Simulation summary

ordered Rb0.5K0.5Br0.5I0.5 in P4/mmm, #123, +1.6% biaxial strain in the (110) plane
functional: GGA-PBEsol
minimum optical phonon frequency ω_min at the Γ point (imaginary modes negative): 24.88 cm^-1
mean electronic dielectric constant ε∞: 2.708
direction-averaged n(0): 1.645

Y2TaNbPb2 in P-4m2
functional: HSE
minimum optical phonon frequency ω_min at the Γ point (imaginary modes negative): 62.93 cm^-1

Ag5Cu in Cmmm, #65
functional: EAM (force field)
minimum optical phonon frequency ω_min at the Γ point (imaginary modes negative): 96.86 cm^-1

Pb2Ir in C2/m, #12
functional: MACE-MPA-0 (machine-learned potential)
minimum optical phonon frequency ω_min at the Γ point (imaginary modes negative): 49.45 cm^-1

MoNi3Cu4 in P-4m2
functional: PET-OMat-S (machine-learned potential)
minimum optical phonon frequency ω_min at the Γ point (imaginary modes negative): 120.9 cm^-1

MoNb2ZrC4 in R-3m, #166
functional: PET-OMAD-S (machine-learned potential)
minimum optical phonon frequency ω_min at the Γ point (imaginary modes negative): 105.3 cm^-1

SrAuAgO2 in C2/c, #15
functional: MACE-MPA-0 (machine-learned potential)
minimum optical phonon frequency ω_min at the Γ point (imaginary modes negative): 36.52 cm^-1

Ca3Ga2O6 in R-3c
functional: SevenNet-0+D3(BJ) (machine-learned potential)
minimum optical phonon frequency ω_min at the Γ point (imaginary modes negative): 48.67 cm^-1

ZnSc2LaN in P4/mmm, #123
functional: PBEsol+U+D3(BJ)
minimum optical phonon frequency ω_min at the Γ point (imaginary modes negative): 60.51 cm^-1

C4H12P10S8 in P-1, #2, at 2 GPa
functional: PET-MAD-S 1.6+D3(BJ) (machine-learned potential)
remark: doubtful: it relaxed to a cell whose proportions differ from the given one's by over 8%
minimum optical phonon frequency ω_min at the Γ point (imaginary modes negative): 70.02 cm^-1

BiNiNb2 in P2_1/m, #11
functional: GGA-PBEsol
minimum optical phonon frequency ω_min at the Γ point (imaginary modes negative): 44.21 cm^-1

tetragonal YLiO2 in I4_1/amd, #141
functional: MACE-MPA-0 (machine-learned potential)
minimum optical phonon frequency ω_min at the Γ point (imaginary modes negative): 70.95 cm^-1